| crystal | symmetry | functional | remark | incompressibility [GPa] |
|---|---|---|---|---|
| orthorhombic Sr<sub>5</sub>CaAs<sub>4</sub>P<sub>2</sub> | Amm2 | GGA-PBEsol | - | 46 |
| tetragonal CsSrAs | P4/nmm | BEEF-vdW | - | 16 |
| orthorhombic Eu<sub>2</sub>Pd<sub>3</sub> | Immm | r²SCAN | - | 78 |
| monoclinic Ca<sub>2</sub>CdI<sub>2</sub>Br<sub>4</sub> | C2/m | HSE06+D3(BJ) | - | 18 |
| tetragonal MgMnPt<sub>4</sub>Au<sub>2</sub>N<sub>2</sub> | I4/mmm | PET-OMat-S (machine-learned potential) | not the ground state | 169 |
| Ti4CoNi7 | P2/m | GGA-PBEsol | - | 208 |
| monoclinic BiSAt | P2<sub>1</sub>/m | rVV10 | - | 19 |
| orthorhombic La<sub>2</sub>CaNi<sub>2</sub> | Cmmm | MACE-MPA-0 (machine-learned potential) | - | 37 |
| trigonal CoP<sub>2</sub>O<sub>6</sub> | P-31m | PET-OMat-S (machine-learned potential) | not the ground state | 177 |
| tetragonal FeCo<sub>2</sub>Sn<sub>4</sub> | I4/mmm | GGA-PBEsol | - | 114 |
| MgBe3Se4 | P-43m | LDA | - | 73 |
| cubic KNa<sub>7</sub>Se<sub>4</sub> | P-43m | GGA-PBEsol | - | 24 |
| RbLaSeTe | R3m | GGA-PBEsol | - | 30 |
| trigonal Sc<sub>2</sub>AlN<sub>3</sub> | P-3m1 | GGA-PBEsol | - | 225 |
| triclinic Ti<sub>3</sub>PtS<sub>4</sub>Se<sub>2</sub>Te<sub>2</sub> | P1 | r²SCAN+D3(BJ) | - | 34 |
| rhombohedral TiTa<sub>4</sub> | R-3m | HISS | - | 193 |
| hexagonal YSc<sub>2</sub>Al<sub>6</sub> | P6/mmm | HSE | - | 83 |
| rhombohedral Rb<sub>4</sub>NaH<sub>5</sub> | R-3m | HSE | - | 13 |
| trigonal BaCaAu<sub>2</sub>Bi<sub>2</sub> | P-3m1 | PET-MAD-S 1.6 (machine-learned potential) | - | 47 |
| AlGaAsSb | Cc | MACE-MPA-0 (machine-learned potential) | - | 56 |
| cubic KNaCaSn | F-43m | GGA-PBEsol | - | 22 |
| hexagonal HfAgIn | P6<sub>3</sub>/mmc | GGA-PBEsol | - | 115 |
| monoclinic Ba<sub>3</sub>SrPb<sub>2</sub>S<sub>8</sub> | C2 | HSE | - | 29 |
| triclinic K<sub>2</sub>Ca<sub>2</sub>IBr<sub>5</sub> | P1 | PET-OMat-S (machine-learned potential) | - | 15 |